DFT results

- a-SiO2 with Si-CH3 species at an areal density of 4.1 nm⁻², etch step (*O)2Si(CH3)2 + HF(g) + H2O(g) → (*O)2SiF(CH3) + CH4(g) + H2O(g) (HF replacing CH3, with H2O as the proton's relay), at the Si that starts bonded to O at 1.64, O at 1.65, C at 1.84 and C at 1.85 Å, whose 1.85 Å bond breaks, 1.45 nm² cell: HSE06-D3(BJ)//r2SCAN+rVV10 with a CCSD(T) cluster correction (remark: r2SCAN+rVV10 missed its lab check on barriers; may include the release of crowding strain; one patch of a glass that a learned potential made; one site of one small amorphous model) activation energy from the adsorbed state 2.35 eV, TS energy relative to isolated reactants 1.49 eV, reverse barrier height measured from the adsorbed product state 3.56 eV